Computed values

Formula & Case & Theory & Remark & Result \\
\hline
intragranular diffusion of Pd in bulk Rh & - & DFT (r2SCAN) & this method missed its lab check & relative energy of substitutional Pd, referenced to the most stable Pd state there 0.00 eV; energy difference between the substitutional Pd–vacancy pair on Rh sites and the most stable state of Pd there 1.71 eV \\
Pd diffusion along the coincidence interface of Cu(111) with Si-terminated 3C-SiC(111) & matched at 13:9 surface cells, rotated by 13.9°, SiC strained by -1.4% and -1.4% & RPBE & the same calculation in r2SCAN missed its lab check; an idealized interface & relative energy of substitutional Pd, referenced to the most stable Pd state there 0.00 eV; energy difference between the substitutional Pd–vacancy pair on Cu sites and the most stable state of Pd there 0.88 eV \\